With PBEsol ΔSCF on r²SCAN geometries, we obtain for a Bi substitutional complexed with interstitial F (Bi(Si)–F(i)) in diamond cubic silicon (charge 0, atom: Bi with 4 Si at 2.62 to 2.75 Å, part of the defect) (remark: such values missed their lab check, which had only other elements; one k-point can split like atoms by about 0.3 eV; the frozen core may make Bi's shifts too large) a Bi 4f core-level shift with respect to Bi_Si in the +1 charge state of -0.58 eV.
Calculations on Bi substituting for Ga (Bi(Ga)) in beta-gallium oxide (charge 0, on the Ga site with 6 O at 1.94 to 2.07 Å, atom: Bi with 6 O at 2.22 to 2.37 Å, part of the defect) with r²SCAN ΔSCF (remark: such values missed their lab check, which had only other elements; the frozen core may make Bi's shifts too large; less sure, as charge may have moved towards the hole) yield a Bi 4f core-level shift with respect to Bi_Ga in the +2 charge state of -2.02 eV and a final-state contribution to the Bi 4f core-level shift relative to Bi on the Ga site in charge state +2 of 0.21 eV.
Calculations on Bi on Sn's site in rutile SnO2 (space group P42/mnm) (charge -1, atom: Bi with 6 O at 2.22 to 2.27 Å, part of the defect) with r²SCAN ΔSCF (remark: such values missed their lab check, which had only other elements; the frozen core may make Bi's shifts too large) yield a Bi 4f core-level shift with respect to Bi_Sn in the +1 charge state of -2.30 eV, an initial-state Bi 4f binding-energy shift with respect to the Bi_Sn defect with charge +1 of -2.32 eV and a final-state contribution to the Bi 4f core-level shift relative to Bi on the Sn site in charge state +1 of 0.02 eV.
Calculations on a Bi-for-Al substitution in sapphire (alumina) (charge 0, atom: Bi with 6 O at 2.14 to 2.34 Å, part of the defect) with r²SCAN ΔSCF (remark: such values missed their lab check, which had only other elements; the frozen core may make Bi's shifts too large) yield a Bi 4f core-level shift with respect to Bi_Al in the +2 charge state of -2.38 eV, an initial-state Bi 4f binding-energy shift with respect to the Bi_Al defect with charge +2 of -2.66 eV and a final-state contribution to the Bi 4f core-level shift relative to Bi on the Al site in charge state +2 of 0.28 eV.